Simulation summary

| Compound | Symmetry | Case | Theory | Remark | Three-axis average of the transverse orbital MR at a field-mean free path product of 100 T nm [%] | Three-axis average of the transverse orbital MR at a field-mean free path product of 1000 T nm [%] | Longitudinal orbital MR (three-axis average, field × mean free path = 100 T nm) [%] | Longitudinal orbital MR (three-axis average, field × mean free path = 1000 T nm) [%] |
|---|---|---|---|---|---|---|---|---|
| Y<sub>3</sub>Cu<sub>4</sub>Si<sub>4</sub> | No. 71 | r2SCAN structure, axes a < b < c | PBEsol + Boltzmann transport with a constant mean free path | not checked against measurements | 1.4 | 37 | 0.49 | 8.8 |
| BaNi<sub>2</sub>Al<sub>9</sub> | No. 191 | r2SCAN structure | HSE06 + Boltzmann transport with a constant mean free path | not checked against measurements | 2.5 | 54 | 1.1 | 20 |
| Lu<sub>6</sub>Ni<sub>2</sub>Ga | No. 71 | r2SCAN structure, axes a < b < c | r2SCAN + spin-orbit coupling + Boltzmann transport with a constant mean free path | not checked against measurements | 3.7 | 97 | 1.7 | 32 |
| MnP-type IrSi | No. 62 | r2SCAN structure, axes b < a < c | r2SCAN + spin-orbit coupling + Boltzmann transport with a constant mean free path | not checked against measurements; the lattice has imaginary phonons at 295 K in one or more functionals | 0.98 | 35 | 0.19 | 8.4 |
| Y3AlC3 | Pmma | r2SCAN structure, axes b < a < c | HSE06 + Boltzmann transport with a constant mean free path | not checked against measurements; without dispersion, so weakly bound layers or chains may lie too far apart | 0.73 | 33 | 0.25 | 5.9 |
| K | No. 225 | r2SCAN structure | r2SCAN + Boltzmann transport with a constant mean free path | not checked against measurements | 0.00 | 0.00 | 0.00 | 0.00 |
| Zr5AgIn3 | P63/mcm | r2SCAN structure | PBEsol + Boltzmann transport with a constant mean free path | not checked against measurements | 6.1 | 110 | 3.6 | 46 |
| AgAuZn<sub>2</sub> | No. 225 | r2SCAN structure | r2SCAN + Boltzmann transport with a constant mean free path | not checked against measurements | 0.54 | 19 | 0.24 | 9.5 |
| NaPt<sub>3</sub>O<sub>4</sub> | No. 223 | r2SCAN structure | r2SCAN + Boltzmann transport with a constant mean free path | not checked against measurements | 1.4 | 32 | 0.17 | 1.9 |
| Hf<sub>9</sub>Ni<sub>11</sub> | No. 87 | r2SCAN structure | r2SCAN + spin-orbit coupling + Boltzmann transport with a constant mean free path | not checked against measurements | 3.7 | 100 | 1.6 | 29 |
| orthorhombic OsB2 | Pmmn | r2SCAN structure, axes a < c < b | r2SCAN + Boltzmann transport with a constant mean free path | not checked against measurements | 0.63 | 24 | 0.17 | 6.2 |
| Ca<sub>5</sub>Pt<sub>2</sub> | No. 15 | r2SCAN structure, axes b < c < a | PBEsol + Boltzmann transport with a constant mean free path | not checked against measurements | 3.5 | 79 | 2.0 | 43 |
| TiAs<sub>2</sub> | No. 58 | r2SCAN structure, axes c < a < b | r2SCAN + Boltzmann transport with a constant mean free path | not checked against measurements | 2.7 | 77 | 1.0 | 16 |
| Sc<sub>2</sub>Rh<sub>5</sub>GaB<sub>2</sub> | No. 127 | r2SCAN structure | r2SCAN + Boltzmann transport with a constant mean free path | not checked against measurements | 3.0 | 71 | 1.6 | 36 |
| Hf<sub>5</sub>Rh<sub>2</sub>In<sub>4</sub> | No. 55 | r2SCAN structure, axes c < a < b | HSE06 + Boltzmann transport with a constant mean free path | not checked against measurements | 4.7 | 110 | 1.6 | 19 |
| 6R-CaGe<sub>2</sub> | No. 166 | r2SCAN structure | LAK + Boltzmann transport with a constant mean free path | not checked against measurements | 2.8 | 120 | 0.82 | 18 |
| Mg<sub>3</sub>Au | No. 185 | r2SCAN structure | LAK + Boltzmann transport with a constant mean free path | not checked against measurements | 8.2 | 100 | 4.4 | 39 |
| YNiIn<sub>2</sub> | No. 63 | r2SCAN structure, axes a < c < b | LAK + Boltzmann transport with a constant mean free path | not checked against measurements | 1.4 | 27 | 0.38 | 8.1 |
| Zr5Sb3Se | P63/mcm | r2SCAN structure | PBEsol + Boltzmann transport with a constant mean free path | not checked against measurements | 4.6 | 84 | 2.4 | 28 |
| BaRu<sub>4</sub>Sb<sub>12</sub> | No. 204 | r2SCAN structure | r2SCAN + Boltzmann transport with a constant mean free path | not checked against measurements | 3.9 | 75 | 1.4 | 16 |
| NiH | Fm-3m | r2SCAN structure | PBEsol + Boltzmann transport with a constant mean free path | not checked against measurements | 0.060 | 3.5 | 0.087 | 7.6 |
| SrPtIn<sub>4</sub> | No. 63 | r2SCAN structure, axes a < c < b | r2SCAN + spin-orbit coupling + Boltzmann transport with a constant mean free path | not checked against measurements | 3.5 | 74 | 0.95 | 17 |
| NbRh | No. 123 | r2SCAN structure | r2SCAN + Boltzmann transport with a constant mean free path | not checked against measurements; the lattice has imaginary phonons at 295 K in one or more functionals | 0.42 | 13 | 0.16 | 5.8 |
| CsGa<sub>7</sub> | No. 166 | r2SCAN structure | PBEsol + Boltzmann transport with a constant mean free path | not checked against measurements | 2.5 | 72 | 1.1 | 23 |